At the r2SCAN level, cleavage on the (111) plane of MgO [Fm-3m] (cut between atomic planes 1.21 Å apart, with O outermost on one side and Mg on the other) shows an unrelaxed separation energy at an opening displacement of 0.15 Å of 0.254 J/m2, an unrelaxed separation energy at an opening displacement of 0.3 Å of 0.934 J/m2, an unrelaxed separation energy at an opening displacement of 0.45 Å of 1.919 J/m2, an unrelaxed separation energy at an opening displacement of 0.6 Å of 3.101 J/m2, an unrelaxed separation energy at an opening displacement of 0.8 Å of 4.820 J/m2 and an unrelaxed separation energy at an opening displacement of 1.05 Å of 6.949 J/m2.
At the HSE06 (relaxed in HSE06) level, the O-site F dopant in amorphous InGaZnO (In/Ga/Zn = 2/1/1) (at an O site originally bonded to Zn at 1.99 Å, Zn at 2.02 Å, In at 2.15 Å, In at 2.17 Å) (remark: a learned potential made the glass; not checked against measurements; one site in one model) shows a Fermi level, counted upwards from the conduction band minimum, at which the ion takes two electrons and parts into a neutral O vacancy and a distant ion (charge +1) of 0.69 eV.
At the r2SCAN level, the Sr_La–Zr_La complex in A-type La₂O₃ (charge 0, atom: Zr with 5 O at 2.04 to 2.20 Å, part of the defect) shows a ground-state q_Bader(Zr) of 2.53 e.
According to HSE06-D3(BJ)//r2SCAN+rVV10 with a CCSD(T) cluster correction, the reaction Br* + H* → HBr(g) (recombinative desorption) at the two atoms of the upper terrace's last dimer (Si-Br and Ge-H) on otherwise hydrogen-covered silicon (001)-(2×1) surface with SB steps in the rebonded configuration (4.73 nm² cell) (remark: not checked against measurements) has an overall reaction energy, products separated of 2.67 eV.
At the rev-vdW-DF2 level, the chd ligand (1,3-cyclohexadiene) bound to the Rh(100) surface (chd: 1,3-cyclohexadiene) (remark: this method missed its lab check on binding energies) shows a free energy of adsorption with harmonic vibrational contributions at 200 °C and 10 Pa of -1.35 eV, a free energy of adsorption with harmonic vibrational contributions at 300 °C and 10 Pa of -1.06 eV and a free energy of adsorption with harmonic vibrational contributions at 400 °C and 10 Pa of -0.78 eV.
At the r2SCAN+rVV10 level, the etch step COF2(g) → COF (on 1 P) + F (on 1 Ga) (COF2 breaking its C-F bond) on pristine GaP(110) surface (1.25 nm² cell) (remark: not checked against measurements) shows an energy change from the separated reactants to the product of -1.29 eV.
At the harmonic transition-state theory on RPBE//rev-vdW-DF2 level, the reaction MoF5* → MoF4* + F* on Si-terminated tetragonal MoSi2(112) precovered with 14.5 F per nm² (1.24 nm² cell) (remark: the surface itself rearranges; the layer rearranges into a lower form than its reference; an adsorbed state may be short-lived; it may split as it lands; the layer has a lower arrangement that the search missed; counts from the reactant's rearranged layer; the top may be too high, as its layer is in a higher form than the reactant's; may include a further rebuilding of the surface; may be too fast, as any rise to the separated fragments isn't counted) shows a log10(k_f/s⁻¹) at 200 °C of -23.1, a log10(k_f/s⁻¹) at 300 °C of -17.3 and a log10(k_f/s⁻¹) at 400 °C of -13.2.
At the r2SCAN+rVV10 level, the reaction CuCl2(NH3)* + 2 H* (on O) → Cu vacancy holding 2 H + CuCl2(NH3)(g) at a top Cu atom (originally bonded to 3 O) on bare CuO(111) (1.39 nm² cell) (remark: not checked against measurements; a state may be metastable; another spin state is close in energy; r2SCAN+rVV10 distorts this crystal's cell) shows an etch product desorption energy of 2.81 eV.
According to r2SCAN, the point defect Rh_Al in rhombohedral AlLaO₃ (remark: the spin is unsure; this charge state isn't settled) has a m_loc(Rh), q = +2, PAW-sphere projection of 1.08 μ_B, a m_loc(Rh), q = +1, PAW-sphere projection of 0.63 μ_B and a m_loc(Rh), q = -1, PAW-sphere projection of 0.79 μ_B.
According to PBEsol ΔSCF on r2SCAN geometries, Zr on Al's site next to Zr on Al's site in alpha-Al2O3 [R-3c] (charge 0, atom: Zr with 6 O at 2.07 to 2.17 Å and 1 Zr at 2.61 Å, part of the defect) (remark: such values missed their lab check, which had only other elements; the ground state's spin is unsure; less sure, as charge may have moved towards the hole) has a Zr 3d core-level binding energy shift relative to substitutional Zr on the Al site in charge state +1 of -2.99 eV.
At the HSE06 ΔSCF on r2SCAN+rVV10 geometries level, a Br atom (bonded to H, and to Zr of the surface) of intact adsorbed HBr on hydroxylated monoclinic ZrO2(-111), with 4.5 bridging OH per nm² (coverage 0.75 per nm²) (remark: not checked against measurements; at best metastable, as a reacted form is lower) shows a ΔBE(Br 3d5/2) vs. Br bonded to H in HBr(g) of -0.94 eV.
According to optB88-vdW//rev-vdW-DF2, the reaction SiH₃Cl* → SiH₃* + Cl* on Si-terminated CoSi₂(111) precovered with 1.3 iPr-amd per nm² (1.49 nm² cell, iPr-amd: N,N'-diisopropylacetamidinate) (remark: not checked against measurements) has a reaction energy with each species adsorbed separately of -0.56 eV.
At the DD-RSH-CAM level, the point defect K_Mo in 3R-MoS₂ shows a ZPL energy for hole capture by the -2 charge state of 0.70 eV, a structural relaxation energy after a defect of charge -2 captures a hole of 0.04 eV, an emission maximum assuming radiative hole capture by a center of charge -2 of 0.66 eV and an emission linewidth at 300 K for hole capture by the -2 charge state of 0.11 eV.
According to HISS, the N_O–Ta_Hf complex in baddeleyite-type HfO₂ (on the O site with 4 Hf neighbours at a mean 2.20 Å, net spin 1 μB at charge +1 and 0 μB at charge 0, in a metastable form at charge +1) (remark: one charge is never the lowest (negative U); this method missed its lab check) has a (+/0) level relative to the valence band maximum of 1.82 eV and a (+/0) level's depth below the conduction band minimum of 4.76 eV.
According to r2SCAN, an In atom (bonded to 5 O at 2.10 to 2.18 Å) in amorphous In-Zn oxide (In:Zn = 2:1) (defect-free, quenched sample 4) (remark: such values missed their lab check, which had only other elements; a learned potential made the glass) has a C_Q (e²qQ/h) of ¹¹⁵In of -139 MHz and an asymmetry parameter η of the electric field gradient tensor of 0.29.
At the HSE06 level, N_O near the a-SiO₂/a-InGaZnO₄ interface (2.5 Å into the amorphous InGaZnO4 from interface 1, at a site bonded to 1 Ga + 1 In + 1 Zn) (remark: one site in one model; a metastable level; the glass itself may hold the carrier; this method missed its lab check) shows a (0/-1) charge transition level above the a-InGaZnO₄ VBM of 1.70 eV, an energy from the 0/-1 transition level up to the amorphous InGaZnO₄ CBM of 0.93 eV, a (0/-1) charge transition level above the a-SiO₂ VBM of 2.07 eV and an energy from the 0/-1 transition level up to the amorphous SiO₂ CBM of 5.40 eV.
According to r2SCAN+rVV10//rev-vdW-DF2, CH₂C(CH)CH* dissociation into CH₂CCH* and CH* on the Al/Ru-terminated RuAl(110) surface (remark: the same calculation in rev-vdW-DF2 missed its lab check; the slab's lower magnetic state isn't used) has an activation energy from the adsorbed reactant of 0.24 eV.
According to r2SCAN+rVV10//rev-vdW-DF2, the reaction of Co₂(CO)₈(g) with SiH₂Cl₂(g) to give Co₂Si(s), 8 CO(g) and 2 HCl(g) (remark: this method missed its lab check, putting depositions too far uphill) has a reaction energy (electronic) of 6.82 eV, a Gibbs free energy change at 200 °C for gaseous reactants and products each at 1 bar of 0.94 eV, a Gibbs free energy change at 300 °C for gaseous reactants and products each at 1 bar of -0.18 eV and a Gibbs free energy change at 400 °C for gaseous reactants and products each at 1 bar of -1.29 eV.
According to PBEsol, Pd_Nb at the 1/2⟨111⟩ edge dislocation in Nb [Im3̄m] (Burgers vector 1/2⟨111⟩, line along ⟨112⟩, glide plane (110), one defect per 8.0 Å of line) (remark: the same calculation in r2SCAN missed its lab check in other metals) has a defect–dislocation interaction energy, with attraction counted as positive of 0.17 eV.
According to HSE06 at r2SCAN's lattice, the S_C–S_C complex in diamond (C) (charge +2, C3v symmetry, atom: the defect's S with the shorter distance to its nearest C, with 3 C and 1 S as neighbours) has an Einstein frequency along the stiffest axis (all other atoms fixed) of 749 1/cm.
According to ωB97M-V/SMD//B3LYP-D4, the third intermediate in the aqueous cleavage of the Si-Si bond of SiH3-SiH3 (a cluster model of silicon) by F⁻ (6 further explicit waters, etchant at 1 mol/L, associative path; at this point: with the bond broken and a new group on the center) has an IAO charge on the central Si atom of 1.06 e and a charge of the departing Si atom in the intrinsic atomic orbital basis of -0.28 e.
At the r2SCAN level, Mg on In's site next to N on P's site in zinc-blende InP [F-43m] (charge -1, C3v symmetry, atom: the defect's N, with 1 Mg and 3 In as neighbours) shows a largest principal self-force constant with all other atoms frozen of 10.0 eV/Å², an intermediate principal value of the onsite force-constant tensor Φ_ii (all other atoms clamped) of 10.0 eV/Å² and an on-site force constant along the softest direction (all other atoms fixed) of 9.36 eV/Å².
According to B2GP-PLYP-D3(BJ)//ωB97X-D3(BJ), the gas-phase ion-pair formation e⁻ + SePhCl → SeCl⁻ + Ph⁺ + e⁻ (remark: not checked against measurements) has a thermochemical threshold at 0 K of 8.95 eV.
At the ωB97M-V/SMD//B3LYP-D4 level, the second intermediate in the aqueous cleavage of the Sn-O bond of the SnO₂ model cluster SnF₃-OSn(OH)₃ by H₂O₂ with no O-O bond scission (3 further explicit waters, etchant at 1 mol/L, a path on which the metal first binds the new group; at this point: with the bond whole and a new group other than water on the metal) shows a Wiberg index of the scissile Sn–O bond to the leaving group of 0.42, an IAO charge on the central Sn atom of 2.08 e and a charge of the departing O atom in the intrinsic atomic orbital basis of -0.85 e.